DFT results

Crystal & Space group & Method & Result \\
\hline
rhombohedral Ba$_4$HfRu$_3$O$_{12}$ & R-3m, #166 & r2SCAN & C11 224 GPa; C12 78.6 GPa; C13 82.7 GPa; C33 262 GPa; C44 23.6 GPa; C14 2.7 GPa \\
monoclinic Zr$_2$NiGa$_3$ & Cm, #8 & r2SCAN & C11 242 GPa; C12 95.6 GPa; C13 58.6 GPa; C22 213 GPa; C23 103 GPa; C33 230 GPa \\
triclinic MnIn$_2$Se$_3$S & P1, #1 & r²SCAN+rVV10 & C44 24.5 GPa; C55 24.7 GPa; C66 24.8 GPa; C14 0.5 GPa; C15 2.5 GPa; C16 -2.7 GPa \\
monoclinic CaAg(SeO$_3$)$_2$ & C2/c, #15 & r2SCAN & C11 87.8 GPa; C12 16.4 GPa; C13 48.0 GPa; C22 51.0 GPa; C23 20.2 GPa; C33 134 GPa \\
La2Rh3IrGa4 & P-4m2 & r2SCAN & C11 184 GPa; C12 94.6 GPa; C13 106 GPa; C33 184 GPa; C44 32.8 GPa; C66 34.7 GPa \\
tetragonal CdV$_2$O$_4$ & I4$_1$/a, #88 & r²SCAN+U & C11 256 GPa; C12 126 GPa; C13 152 GPa; C33 196 GPa; C44 70.2 GPa; C66 35.4 GPa \\
Zr2Rh2In3 & C2/m & r2SCAN & C11 118 GPa; C12 104 GPa; C13 82.4 GPa; C22 164 GPa; C23 110 GPa; C33 160 GPa \\
Er4Ni13C4 & Cmmm & r2SCAN & C44 60.7 GPa; C55 58.0 GPa; C66 86.2 GPa \\
Cu3TiO4 & P21/c & r²SCAN+U & C44 24.3 GPa; C55 44.7 GPa; C66 21.3 GPa; C15 -16.0 GPa; C25 -16.5 GPa; C35 -14.3 GPa \\
monoclinic Sr$_2$N$_2$F & C2/c, #15 & r2SCAN & C11 78.0 GPa; C12 35.7 GPa; C13 41.6 GPa; C22 81.8 GPa; C23 40.0 GPa; C33 126 GPa \\
orthorhombic Y$_2$PtAg & Pmc2$_1$, #26 & r2SCAN & C11 133 GPa; C12 80.1 GPa; C13 71.5 GPa; C22 124 GPa; C23 69.3 GPa; C33 112 GPa \\
monoclinic La$_4$NiPt$_2$ & C2/m, #12 & r2SCAN & C11 70.0 GPa; C12 44.3 GPa; C13 30.2 GPa; C22 79.1 GPa; C23 36.4 GPa; C33 74.0 GPa \\